Within DFT-r2SCAN, germanium replacing magnesium in periclase (MgO) (charge +2, atom: O with 1 Ge at 1.94 Å and 5 Mg at 2.14 to 2.33 Å, 1.9 Å from the defect) is found to have a QTAIM atomic charge of O in the ground state of -1.55 e and a change in O Bader charge relative to the perfect crystal of 0.12 e.

Within dielectric-dependent r²SCAN hybrid on r²SCAN geometries, W on an interstitial site at the 90° Lomer dislocation in Si in Fd-3m (Burgers vector 1/2⟨110⟩, line along ⟨110⟩, glide plane (001), core structure: 5/7 ring, one defect per 15.4 Å of line) (remark: the same calculation in r2SCAN missed its lab check; the crystal between the cell's cores is strongly sheared) is found to have a defect–dislocation binding energy for q = 0, positive for attraction of 1.11 eV.

the reaction HfF2Cl(g) + e⁻ → HfF2⁺(g) + Cl(g) + 2e⁻ was studied in B2GP-PLYP-D3(BJ)//ωB97X-D3(BJ) (remark: not checked against measurements), where its thermodynamic energy threshold E_thr at 0 K equals 12.78 eV.

SnHgCu2Te4 in I-42m (r2SCAN lattice parameters and atomic positions) was studied in DFT-PBEsol (remark: without dispersion, so weakly bound layers or chains may lie too far apart; its Fermi surface is small, so slight doping could change this greatly; it has a gap, or nearly one, in some functional, so may be no metal), where its ballistic conductance per unit area across the (001) plane equals 0.0253 ×10¹⁵ S/m², its ballistic conductance per unit area across the (100) plane equals 0.0269 ×10¹⁵ S/m², its ballistic conductance per unit area across the (110) plane equals 0.0277 ×10¹⁵ S/m², its ballistic conductance per unit area across the (101) plane equals 0.0273 ×10¹⁵ S/m² and its ballistic conductance per unit area across the (111) plane equals 0.0277 ×10¹⁵ S/m².